C (Fd-3m), Sn on C's site next to a vacancy of C, charge -1, spin 1/2, about C2h symmetry, nucleus: C with 3 C at 1.51 to 1.52 Å and 1 Sn at 2.09 Å, with the most spin, mean of 4 alike / PBEsol on HSE06 geometries (remark: not a gapped ground state in this method) / isotropic ¹³C hyperfine coupling a 41.8 MHz / axial ¹³C hyperfine coupling b (A∥ = a + 2b) 16.4 MHz / net spin on the atom (in its Voronoi cell) 0.140 electrons